DFT results

| crystal | space group | method | remark | enthalpy of mixing ΔH_mix from the Cmmm end members V₅Mo and Ti₅Mo [meV atom⁻¹] |
|---|---|---|---|---|
| Ti-V-Mo compound Ti₃V₂Mo | Cmmm | r2SCAN+SOC | not the ground state; doubtful: it includes the strain energy of another functional's geometry | 98.69 |